monoclinic Y$_5$GaSiS$_3$ in Cm; r2SCAN; net moment: 0.00 μB per atom